DFT results

crystal; system; functional; remark; initial-state Hf 4f binding-energy shift caused by the defect (one atom 2.0 Å from the defect's centre) [eV]; initial-state Hf 4f binding-energy shift caused by the defect (one atom 2.2 Å from the defect's centre) [eV]; initial-state O 1s binding-energy shift caused by the defect (one atom 2.4 Å from the defect's centre) [eV]; initial-state O 1s binding-energy shift caused by the defect (one atom 2.5 Å from the defect's centre) [eV]; initial-state O 1s binding-energy shift caused by the defect (one atom 2.6 Å from the defect's centre) [eV]; initial-state O 1s binding-energy shift caused by the defect (one atom 2.7 Å from the defect's centre, the lower in value of 2 sorts there) [eV]
HfO2/SiO2/Si(110); "interstitial H (charge -1; 3.7 Å into the amorphous HfO2 from the SiO2/HfO2 interface nearest the channel's lower face; nearest its centre are H at 0.0 Å, Hf at 2.0 Å and Hf at 2.2 Å) in a stack"; PBEsol on HSE06 geometries; "atoms' shifts narrowly missed their lab check; one small model of the interface; includes a wider rearrangement of the stack"; 0.27; -0.30; -0.15; -0.24; 0.10; -0.17